DFT results

We ran r²SCAN+U on Cu2Ni2O5 [P-3m1] and found that its volume per atom is 9.7 Å^3/atom.